[HSE03] TiMoC2 [R3m, No. 160]: density of states within about 0.2 eV of the Fermi level = 0.041 states/eV per atom
[HSE06] Ti2Cu3Ga [P4/mmm, No. 123] (remark: doubtful): density of states within about 0.2 eV of the Fermi level = 0.366 states/eV per atom
[r2SCAN] Ti3Ir2NiAl3 [P-62m, No. 189], +1.5% biaxial strain in the (0001) plane: density of states within about 0.2 eV of the Fermi level = 0.281 states/eV per atom, energy relative to the unstrained cell = 7.008 meV/atom, mean in-plane stress, positive in tension = 4.912 GPa
[HSE06] CaPtPb2O6 [Cmmm, No. 65], +4.5% uniaxial strain along [100], other dimensions held (remark: doubtful: the average over energy may be far from the value at the Fermi level itself, and can even change the other way): density of states within about 0.2 eV of the Fermi level = 0.081 states/eV per atom
[r²SCAN+rVV10] MgPd3Au2 [P-3m1, No. 164], on the lattice of MgPd3Cu2: density of states within about 0.2 eV of the Fermi level = 0.182 states/eV per atom
[r2SCAN] Zr2AgCu [P4mm, No. 99]: density of states within about 0.2 eV of the Fermi level = 0.556 states/eV per atom, mean Fermi velocity = 4.934 10⁵ m/s
[r2SCAN] InGa3AsSb3 [Cm, No. 8], at 1.5 GPa: density of states within about 0.2 eV of the Fermi level = 0.363 states/eV per atom
[r2SCAN] ScIrGa2 [Cmcm], at 1.5 GPa: density of states within about 0.2 eV of the Fermi level = 0.543 states/eV per atom